Computed values

Crystal & System & Functional & Remark & Result \\
\hline
OH-terminated α-cristobalite SiO2(101) bearing 4.9 single Si–OH groups per square nanometer & C atom (in C13H17Hf; bonded to 3 H and Hf) of the adsorbed product of the step O-H* + Hf(MeCp)2Me(OMe) → O-Hf(MeCp)2Me* + MeOH, coverage 0.61 per nm² & r²SCAN on r²SCAN+rVV10 geometries & the product may have lower forms & Bader charge of C (ground state) -0.44 e; Bader charge of C (with the core hole, counting its charge) -1.22 e; adsorbate's gain of Bader electrons with the core hole (which overstates the charge transfer) 0.09 \\
Ru(0001), with a quarter layer of O in hcp hollows (2×2) & C atom (bonded to 3 H and C; 2.4 Å above the adsorbate-free surface's top heavy atom) of intact adsorbed Si(OEt)4, coverage 0.99 per nm² & r²SCAN on r²SCAN+rVV10 geometries & - & Bader charge of C (ground state) 0.00 e \\
Mo(110), with half a layer of O in threefold hollows (2×1) & C atom (in C5H7O2; bonded to O and 2 C; one of 2 alike) of reacted acetylacetone (enol) (split into C5H7O2 (on Mo) and H (on Mo)), coverage 0.89 per nm² & r²SCAN on r²SCAN+rVV10 geometries & other products may be lower & Bader charge of C (ground state) 0.63 e; Bader charge of C (with the core hole, counting its charge) -0.53 e; adsorbate's gain of Bader electrons with the core hole (which overstates the charge transfer) 1.13 \\
Si(100)-(2×1), with one H on each dimer atom & C atom (in C3H7Cl2Si; bonded to 2 H and 2 C) of the adsorbed product of the step Si-H* + Si(nPr)Cl3 → Si-Si(nPr)Cl2* + HCl, coverage 0.85 per nm² & r²SCAN on r²SCAN+rVV10 geometries & the product may have lower forms & Bader charge of C (ground state) 0.04 e; Bader charge of C (with the core hole, counting its charge) -1.07 e; adsorbate's gain of Bader electrons with the core hole (which overstates the charge transfer) 0.26 \\